Q: What does HSE06@PBE give for a free-standing 2D crystal of PbCl₂ (lead chloride)?
A: The calculated minimum direct energy gap is 4.695 eV.

Q: What does rev-vdW-DF2 give for Cs2PbO3 (Cmc21)?
A: The calculated minimum direct energy gap is 1.411 eV.

Q: What does r2SCAN give for Ge₅SiN₈ (I4̄) (applied [100]–[001] shear of +6.75%)?
A: The calculated minimum direct energy gap is 2.514 eV.

Task: estimate the HSE06@PBE result for InGa₃Al₂N₆ (P3m1) (-1.2% isotropic strain within the (0001) plane).
Answer: calculated minimum direct energy gap 1.923 eV